Computed values

compound, symmetry, functional, result
Cu2AuAl, I4/mmm, r2SCAN, states at Fermi level with spin-orbit coupling 0.26 per eV per atom
Hf2VPtN, P4/mmm, r2SCAN, states at Fermi level with spin-orbit coupling 0.19 per eV per atom; cohesive energy with spin-orbit coupling 6.58 eV/atom
VNiRuPt, Pmmm, r2SCAN, states at Fermi level with spin-orbit coupling 0.61 per eV per atom; cohesive energy with spin-orbit coupling 5.45 eV/atom
Li3Sn2, P21/m, r2SCAN, states at Fermi level with spin-orbit coupling 0.17 per eV per atom
Rb2Tl2RhO6, C2/m, r2SCAN, states at Fermi level with spin-orbit coupling 0.30 per eV per atom
Y2Pt4InSn3, P-4m2, r2SCAN, states at Fermi level with spin-orbit coupling 0.48 per eV per atom
HoPt4In, F-43m, r2SCAN, states at Fermi level with spin-orbit coupling 0.55 per eV per atom
Zr5Pb3O, P63/mcm, r2SCAN, states at Fermi level with spin-orbit coupling 0.59 per eV per atom